Simulation summary

At the LDA level, a neutral native lead interstitial in Pb$_{2}$Se$_{5}$ in P1 (Pb-rich limit, 35-atom supercell) (remark: doubtful: it includes the strain energy of another functional's geometry) shows a formation enthalpy of -1.03 eV.
At the r2SCAN level, a neutral vacant platinum site in Pt$_{3}$Pd$_{3}$Zn in P6$_{3}$/m (28 atoms per supercell) shows a DOS within ~0.4 eV of E$_{F}$ of 1.147 states/eV per atom.
At the HSE06 level, substitutional lead on the molybdenum site in Nb$_{2}$MoRu in Fm$\bar{3}$m (substitution level 1/8) (remark: doubtful: it includes the strain energy of another functional's geometry) shows an energy of substitution of 3.09 eV.
At the rev-vdW-DF2 level, VCo$_{3}$Ga$_{2}$ in P4/mmm shows a DOS within ~0.2 eV of E$_{F}$ of 0.728 states/eV per atom.